Computed values

HSE06 predicts that monoclinic FeRuGa (Pm) (remark: doubtful: it includes the strain energy of another functional's geometry) has an energy of mixing ΔE_mix (reference states: Fe2Ga and Ru2Ga, both in space group Cmcm) of -150.3 meV atom⁻¹. SCAN+rVV10 predicts that trigonal YIrZn (P31m) has a near-Fermi-level density of states (DOS, window half-width ≈ 0.4 eV) of 0.441 states/eV per atom. PBEsol+DMFT predicts that Ni6In2N (Fm-3m) has a maximum PM-phase persistent d-shell moment of 0.070 μB, a maximum instantaneous local moment of a d shell of 1.024 μB and a quasiparticle mass enhancement 1/Z of 1.463. PET-OMat-S (machine-learned potential) gives the (010) surface of Mo3Ag (Cmmm) (6.5 Å film) a surface energy of 2.06 J m⁻². LDA gives a (110) slab of orthorhombic CsPSSe2 (Immm) (5.7 Å thick layer) an electron affinity χ of 3.35 eV. rVV10 predicts that a neutral Ti interstitial in TiTe (P4/nmm) (32-atom cell) has a near-Fermi-level density of states (DOS, window half-width ≈ 0.4 eV) of 0.925 states/eV per atom. SevenNet-0 (machine-learned potential) gives a Ti_W center in trigonal Ta2WN3 (P3) (1 in every 6 substituted) a ΔE_sub of -2.78 eV. r2SCAN gives trigonal Hf3TiZr4O4 (P3m1) an E_f of -1.88 eV atom⁻¹. WC gives a neutral H interstitial in CsC2O2 (C2/m) (40-atom cell, from the pure elements) (remark: doubtful: it includes the strain energy of another functional's geometry) an E_form of 1.33 eV. ωB97X gives triclinic K6CuSi2O8 (P-1) a calculated widest band gap in the vicinity of the Fermi level of 8.627 eV, a calculated E_gap (HOMO-LUMO) of 8.627 eV and a maximum local spin moment of 0.659 μB. HSE06 gives a (10-10) slab of NiAs-type NiPo (3.6 Å thick layer) a vacuum work function of 4.21 eV. mBEEF predicts that a (10-10) slab of trigonal Ru2RhAl3 (P-3m1) (7.3 Å thick layer) (remark: doubtful: it includes the strain energy of another functional's geometry) has a surface energy of 2.88 J m⁻². PBEsol gives a neutral H interstitial in Nb14WZn (P4/mmm) (32-atom cell, from the pure elements) an E_form of -0.47 eV. HSE06 gives a thin film exposing the (101) face of Mg5Y (approximately 13 Å in thickness, {301}-oriented in the parent tetragonal frame, cadmium in place of the outermost magnesium) a near-Fermi-level density of states (DOS, window half-width ≈ 0.2 eV) of 0.526 states/eV per atom. PBEsol gives a (110) slab of tetragonal Hf2VPt (P4/mmm) (4.6 Å thick layer) a calculated bandgap energy of 0.00 eV. r2SCAN gives a Ni_Fe center in Fe-langasite Sr3Fe3Si2SbO14 (1 in every 6 substituted) (remark: not the ground state) a lattice constant a of 8.318 Å, a length of lattice vector c of 5.151 Å, a mean distance between the dopant and its 4 nearest neighbours of 1.848 Å and a volumetric strain based on volume per atom of -0.422 %.